| Crystal | Case | Functional | Cl-Ga separation at the saddle point (bond formed in the reaction) [angstrom] | Si-F separation at the saddle point (bond formed in the reaction) [angstrom] | Interatomic Si-Cl distance in the activated complex (bond cleaved by the reaction) [angstrom] | Interatomic F-Ga distance in the activated complex (bond cleaved by the reaction) [angstrom] | Lower bound on the barrier's imaginary frequency along the reaction coordinate at the transition state [cm-1] |
|---|---|---|---|---|---|---|---|
| GaF3(01-12) at its sixfold site | ligand transfer F* + SiHCl(CH3)2 → Cl* + SiHF(CH3)2, which hands Cl to a top Ga atom (originally bonded to 6 F), 2.01 nm² cell | r2SCAN+rVV10 | 2.84 | 3.23 | 2.14 | 2.00 | 38 |